Simulation summary

Calculations on HfAuIn (F-43m) (+2% biaxial strain in the (001) plane) with PBEsol on HSE06 bands+SOC yield a one-third of the trace of the electron mobility tensor at 300 K of 357.7 cm²/(V s), an electron mobility at 300 K averaged over directions in the strained plane of 452.8 cm²/(V s), a μe,⊥(300 K) along the strain-plane normal of 167.7 cm²/(V s), a hole mobility μh at 300 K (averaged over directions) of 116.6 cm²/(V s), an average μh in the strain plane at 300 K of 106.0 cm²/(V s) and a μh,⊥ (⊥ to strained plane, T = 300 K) of 137.9 cm²/(V s).